Calculated properties

Task: estimate the HSE06@PBE result for TaNbS5 (P2/m).
Answer: calculated band gap 1.26 eV